Computed values

compound, space group, system, method, result
F6FeKPd, Pnma, -, r2SCAN+U, largest atomic moment 4.01 μB; magnetisation 0.00 T; lead of parallel spins over the best other order -101 meV per magnetic atom
Ca2(OH)4·3H2O, C2, compare: mixture, PBEsol, volume in PBEsol 8.80 Å³ per atom; formation energy in PBEsol -1.549 eV per atom